Relaxed structures from a DFT study of gaseous TeCl(OSiMe3); name: chloro(trimethylsiloxo)tellurium

They can include metastable forms and fragments. An ion may have rearranged or come apart. Learned potentials proposed many of the starting structures.

The neutral form of TeCl(OSiMe3) (3 C, 1 Cl, 9 H, 1 O, 1 Si and 1 Te atoms, singlet), relaxed in ωB97X-D3(BJ):
16
pbc="F F F"
Te 2.149 -0.434 -2.209
Cl 0.932 0.766 -3.78
C 1.253 0.002 1.419
Si -0.025 -0.238 0.079
C -0.631 1.412 -0.538
C -1.432 -1.297 0.678
O 0.668 -1.103 -1.184
H 2.105 0.6 1.056
H 0.816 0.534 2.28
H 1.637 -0.966 1.779
H 0.197 2.032 -0.918
H -1.36 1.287 -1.354
H -1.12 1.964 0.281
H -1.949 -0.818 1.525
H -2.169 -1.459 -0.125
H -1.07 -2.283 1.011

The cation of TeCl(OSiMe3) (3 C, 1 Cl, 9 H, 1 O, 1 Si and 1 Te atoms, charge +1, doublet), relaxed in ωB97X-D3(BJ):
16
pbc="F F F"
Te 1.046 -1.921 -2.422
Cl -1.016 -1.399 -3.164
C 1.316 0.387 1.595
Si 0.176 0.042 0.189
C -0.238 1.526 -0.834
C -1.287 -1.001 0.637
O 1.17 -0.983 -0.857
H 2.223 0.913 1.261
H 0.806 1.03 2.331
H 1.616 -0.539 2.11
H 0.67 2.033 -1.197
H -0.881 1.287 -1.695
H -0.787 2.248 -0.207
H -1.911 -0.446 1.356
H -1.923 -1.241 -0.228
H -0.98 -1.938 1.127

The anion of TeCl(OSiMe3) (3 C, 1 Cl, 9 H, 1 O, 1 Si and 1 Te atoms, charge -1, doublet), relaxed in ωB97X-D3(BJ):
16
pbc="F F F"
Te 1.21 2.511 1.429
Cl 2.937 4.504 1.438
C -1.466 -1.5 0.643
Si -0.231 -0.143 0.212
C -0.858 0.731 -1.333
C 1.403 -0.97 -0.22
O -0.096 0.863 1.477
H -1.59 -2.214 -0.19
H -1.128 -2.062 1.53
H -2.453 -1.066 0.876
H -0.156 1.527 -1.629
H -0.968 0.029 -2.177
H -1.839 1.199 -1.143
H 1.289 -1.676 -1.06
H 1.797 -1.525 0.648
H 2.149 -0.209 -0.501
